First-principles data

| crystal | space group | system | method | remark | defect formation energy [eV] |
|---|---|---|---|---|---|
| intermetallic Nb₂RuIr₉ | P4/mmm | neutral ruthenium vacancy, 48 atoms per supercell, pure elements as reference | SG4 | doubtful: it includes the strain energy of another functional's geometry | 1.65 |
| hafnium germanide (Hf₂Ge) | P6̄2m | neutral germanium vacancy (site 2 of 2), Ge-rich limit, 27-atom supercell | PET-OMat-S (machine-learned potential) | - | 3.35 |
| Sn2Ge13Si | P3m1 | neutral Si-on-Ge antisite (site 12 of 13), 48-atom cell, from the pure elements | DFT-PBEsol | - | 0.11 |
| intermetallic BaPt₂InSn | P1̄ | neutral carbon interstitial, 30 atoms per supercell, pure elements as reference | r²SCAN+SOC | doubtful: it includes the strain energy of another functional's geometry | 2.07 |
| RbCO₂ | Pbam | neutral helium interstitial, 32 atoms per supercell, pure elements as reference | DFT (r2SCAN) | - | 0.47 |
| intermetallic TiFeNiAl | F4̄3m | neutral titanium vacancy, 32 atoms per supercell, pure elements as reference | DFT (LDA) | doubtful: it includes the strain energy of another functional's geometry | 4.23 |
| magnesium cadmium zinc oxide (Mg₂CdZnO₄) | Pm | neutral magnesium-on-cadmium antisite (site 2 of 2), 32 atoms per supercell, pure elements as reference | WC | doubtful: it includes the strain energy of another functional's geometry | -3.49 |
| zirconium titanium carbide (Zr₆TiC₇) | R3̄m | neutral nitrogen interstitial, 42 atoms per supercell, pure elements as reference | r²SCAN+SOC | doubtful: it includes the strain energy of another functional's geometry | 1.83 |
| Co3Sn2S2 | R-3m | neutral Sn vacancy (6-fold site), 28-atom cell, from the pure elements | DFT (r2SCAN) | - | 2.07 |
| CrTe₂I | C2/m | neutral chromium vacancy, 24 atoms per supercell, pure elements as reference | rVV10 | - | 1.31 |
| tantalum sulfide (Ta₃S₂) | I4/mmm | neutral carbon interstitial, 25 atoms per supercell, pure elements as reference | HSE06+D3(BJ) | doubtful: it includes the strain energy of another functional's geometry | 1.61 |
| intermetallic LaAu₅Ga₂Sn | P4/mmm | neutral gold vacancy (8-fold site), 36 atoms per supercell, pure elements as reference | DFT-PBEsol | doubtful: a reported test of magnetic order or of stability may not show what is said of it | 0.73 |
| tin oxide (Sn₂O₃) | C2/m | neutral tin vacancy (3-fold site), O-rich limit, 30-atom supercell | MACE-MPA-0+D3(BJ) (machine-learned potential) | - | -1.77 |
| Hf3CrCo8 | R3m | neutral Cr-on-Co antisite (site 4 of 4), 36-atom cell, from the pure elements | DFT-PBEsol | doubtful | 0.46 |
| cesium rubidium gold phosphide (CsRbAuP) | Ama2 | neutral cesium self-interstitial, 32 atoms per supercell, pure elements as reference | PET-OMat-S+D3(BJ) (machine-learned potential) | - | 1.62 |
| Ge₂Si₃ | I4̄m2 | neutral germanium vacancy (next to 2 Ge and 2 Si), Si-rich limit, 50-atom supercell | DFT-PBEsol | - | 2.89 |
| Al₃N₂P | I4̄m2 | neutral phosphorus vacancy, 54 atoms per supercell, pure elements as reference | TM | doubtful: it includes the strain energy of another functional's geometry | 0.80 |
| hafnium zirconium germanide (HfZrGe₂) | R3̄m | neutral hafnium-on-zirconium antisite, 28 atoms per supercell, pure elements as reference | hybrid DFT (HSE06) | doubtful: it includes the strain energy of another functional's geometry | 0.35 |
| intermetallic Fe₁₄CoPt | Pm3̄m | neutral iron vacancy (site 2 of 3), 32 atoms per supercell, pure elements as reference | GAM | doubtful: it includes the strain energy of another functional's geometry | 2.79 |
| zinc bismuth indium sulfide (ZnBiInS₄) | Imma | neutral zinc vacancy, 28 atoms per supercell, pure elements as reference | r²SCAN+D4 | doubtful: it includes the strain energy of another functional's geometry | 3.03 |
| Sc₆SbAs₃S₂ | P1̄ | neutral nitrogen interstitial, 36 atoms per supercell, pure elements as reference | PET-MAD-S 1.6 (machine-learned potential) | - | 0.29 |
| intermetallic CsKCdSn | Amm2 | neutral cadmium-on-tin antisite (site 2 of 2), 32 atoms per supercell, pure elements as reference | hybrid DFT (HSE06) | doubtful: it includes the strain energy of another functional's geometry | 1.32 |
| intermetallic TiNb₃Co₇Cu | Cm | neutral cobalt vacancy (next to 6 Co), 36 atoms per supercell, pure elements as reference | hybrid DFT (HSE06) | doubtful: it includes the strain energy of another functional's geometry | -11.56 |
| Ca2HfPt7P3 | I-4m2 | neutral Pt vacancy (site 1 of 4), 26-atom cell, from the pure elements | DFT-PBEsol | - | 2.20 |